Simulation summary

Crystal, Symmetry, Method, Absorption threshold for vertical transitions at α = 1 μm⁻¹ [eV], Computed excess of the optical onset over the energy gap [eV], Absorption threshold for vertical transitions at α = 10 μm⁻¹ [eV], Direct optical absorption coefficient α at λ = 589 nm [per μm], Ideal solar cell efficiency for a 0.5 μm thick absorber with direct absorption only [%]
FeZrBr₆, "C2/c, No. 15", r²SCAN+U+rVV10 shifted to the HSE06 gap, 3.12, 0.05, 3.50, 0.00, 3.1